DFT results

We ran B3LYP-D4/C-PCM with 12 explicit outer waters on aqueous [Sn(C2H6O7P2)(H2O)2] (seesaw, singlet, ligand bound by 2 phosphoryl O, protonated at alcohol O and phosphoryl O ×2; ligand, in any protonation state: 1-hydroxyethane-1,1-diphosphonate) and found that its Sn–O(ligand phosphoryl) bond distance (mean) is 2.182 Å, its average tin–water bond length is 2.503 Å, its number of solute–outer water hydrogen bonds with the solute as donor is 5 and its number of H-bonds accepted from outer-shell waters is 8.